DFT results

Compound; Space group; Functional; Remark; Result
BiSF; Pnma; r2SCAN + SOC; -; undoped Seebeck coefficient with scattering by density of states (900 K) -802 μV/K
Ba2CaGa2As4; C2/m; HSE06 + SOC; -; "undoped Seebeck coefficient with scattering by density of states (300 K) -811 μV/K; undoped Seebeck coefficient with scattering by density of states (600 K) -414 μV/K; undoped Seebeck coefficient with scattering by density of states (900 K) -296 μV/K"
Cu2MgO4; I41/a; r2SCAN + SOC; "The undoped crystal's own electrons and holes change the coefficient by 10 μV/K or more up to 10¹⁸ per cm³ at 600 K and up to 10¹⁹ at 900 K, and the second set's often at heavier doping and lower temperature too. Those values, of which some even have their sign reversed, hang on the gap, and on giving electrons and holes the same relaxation time. r2SCAN usually makes a gap too narrow; The holes are so heavy that they may hop rather than move in bands, which the calculation assumes"; "undoped Seebeck coefficient with scattering by density of states (600 K) -782 μV/K; undoped Seebeck coefficient with scattering by density of states (900 K) -535 μV/K"
niobium dioxide; C2/m; HSE06 + SOC; -; "undoped Seebeck coefficient with scattering by density of states (300 K) -390 μV/K; undoped Seebeck coefficient with scattering by density of states (600 K) -268 μV/K; undoped Seebeck coefficient with scattering by density of states (900 K) -214 μV/K"
AuAlTe2; Pccm; r2SCAN + SOC; -; "undoped Seebeck coefficient with scattering by density of states (600 K) -531 μV/K; undoped Seebeck coefficient with scattering by density of states (900 K) -396 μV/K"
Ba3Ta2S8; P2/m; r2SCAN + SOC; The undoped crystal's own electrons and holes change the coefficient by 10 μV/K or more up to 10¹⁸ per cm³ at 900 K, and the second set's often at heavier doping and lower temperature too. Those values hang on the gap, and on giving electrons and holes the same relaxation time. r2SCAN usually makes a gap too narrow. HSE06 gives these bands a gap of 1.36 eV; "undoped Seebeck coefficient with scattering by density of states (600 K) -596 μV/K; undoped Seebeck coefficient with scattering by density of states (900 K) -431 μV/K"
Rb2HgSnTe4; I-42m; HSE06 + SOC; -; "undoped Seebeck coefficient with scattering by density of states (600 K) -836 μV/K; undoped Seebeck coefficient with scattering by density of states (900 K) -568 μV/K"
LiScS2; R-3m; r2SCAN + SOC; -; undoped Seebeck coefficient with scattering by density of states (900 K) -404 μV/K
Sr2NbO3N; Cmcm; HSE06 + SOC; -; undoped Seebeck coefficient with scattering by density of states (900 K) -517 μV/K
Ag2CdSiO4; I-4; HSE06 + SOC; -; "undoped Seebeck coefficient with scattering by density of states (600 K) -1012 μV/K; undoped Seebeck coefficient with scattering by density of states (900 K) -704 μV/K"
ErWC2; Pnma; r2SCAN + SOC; The undoped crystal's own electrons and holes change the coefficient by 10 μV/K or more up to 10²¹ per cm³ at 300 K, up to 10²¹ at 600 K and up to 10²¹ at 900 K, and the second set's often at heavier doping and lower temperature too. Those values, of which some even have their sign reversed, hang on the overlap, and on giving electrons and holes the same relaxation time. r2SCAN can close a real gap; "undoped Seebeck coefficient with scattering by density of states (300 K) 9 μV/K; undoped Seebeck coefficient with scattering by density of states (600 K) 13 μV/K; undoped Seebeck coefficient with scattering by density of states (900 K) 11 μV/K"
Ca3Al2P4; C2/c; HSE06 + SOC; -; undoped Seebeck coefficient with scattering by density of states (900 K) 676 μV/K
HgIn4P4S; R3m; r2SCAN + SOC; The undoped crystal's own electrons and holes change the coefficient by 10 μV/K or more up to 10¹⁸ per cm³ at 900 K, and the second set's often at heavier doping and lower temperature too. Those values hang on the gap, and on giving electrons and holes the same relaxation time. r2SCAN usually makes a gap too narrow. HSE06 gives these bands a gap of 1.16 eV; "undoped Seebeck coefficient with scattering by density of states (600 K) -627 μV/K; undoped Seebeck coefficient with scattering by density of states (900 K) -408 μV/K"
Sb2SeS2; C2/m; HSE06 + SOC; -; undoped Seebeck coefficient with scattering by density of states (900 K) -345 μV/K
BaTeS2; Imm2; r2SCAN + SOC; The undoped crystal's own electrons and holes change the coefficient by 10 μV/K or more up to 10¹⁸ per cm³ at 900 K, and the second set's often at heavier doping and lower temperature too. Those values hang on the gap, and on giving electrons and holes the same relaxation time. r2SCAN usually makes a gap too narrow. HSE06 gives these bands a gap of 1.64 eV; "undoped Seebeck coefficient with scattering by density of states (600 K) 661 μV/K; undoped Seebeck coefficient with scattering by density of states (900 K) 404 μV/K"
CuAu-ordered CuInTe2; P-4m2; HSE06 + SOC; -; "undoped Seebeck coefficient with scattering by density of states (300 K) -958 μV/K; undoped Seebeck coefficient with scattering by density of states (600 K) -493 μV/K; undoped Seebeck coefficient with scattering by density of states (900 K) -343 μV/K"